the gas-phase dissociative electron attachment e⁻ + GeMe(OH)3 → GeMe(OH)2⁻ + OH was studied in B2GP-PLYP-D3(BJ)//ωB97X-D3(BJ) (remark: not checked against measurements), where its Eth (thermochemical, 0 K) equals 2.75 eV.
The reaction Si-N + CH3OH → Si-OCH3 + H-N of one molecule with one Si-N bond in amorphous SiCN:H dielectric whose H atomic fraction is 39% (represented by Si36N22C28H54) (at one 1.75 Å bond picked for a low transition state, with the attacked Si bonded to 1 H and 3 N, and the leaving N to 3 Si at angles of 113° and 122° to the bond, at the transition state) was studied in r2SCAN+rVV10 (remark: the glass is a bond-switching model; the highest of 2 saddles), where its net charge on the attacked Si by Bader partitioning equals 2.99 e, its Bader charge q(N) of the leaving atom equals -2.17 e, its partial charge (Bader) on the molecule's O equals -1.27 e and its partial charge (Bader) on the transferred H equals 0.56 e.
Within r2SCAN ΔSCF on r2SCAN+rVV10 geometries, a C atom (in a molecule with no bond to the surface; bonded to 4 C) of intact adsorbed tBuCOOH on amorphous SiO2 surface at a coverage of 4.1 OH per nm² (coverage 0.69 per nm²) (remark: its lab check passed, but had no case like this; one small patch, and a learned potential made the glass; the surface is metastable, as it has a lower form) is found to have a C 1s BE (vs. E_vac of the adsorbate-free surface, one-point calibration to experiment) of 290.96 eV.
Within DFT-r2SCAN, C on Si's site next to interstitial O in beta-Si3N4 (P63/m) (charge -2, atom: O with 1 C at 1.23 Å, part of the defect) is found to have a ground-state Bader charge of O of -1.25 e.